Formula & Symmetry & Functional & Result \\
\hline
Pb$_{6}$CdSe$_{7}$ & I4/mmm & r²SCAN+rVV10 & formation energy per atom -0.66 eV per atom \\
Zn$_{5}$S$_{2}$SeTe$_{2}$ & Cm & r²SCAN+rVV10 & mean atomic volume 23.2 A^3/atom \\